First-principles data

compound & symmetry & functional & calculated energy band gap [eV] \\
\hline
FrKLiAuTe2 & P3m1 & HSE06 & 0.22 \\
MgGeF$_{6}$ (magnesium hexafluorogermanate) & P$\bar{3}$1c & HSE06 & 8.51 \\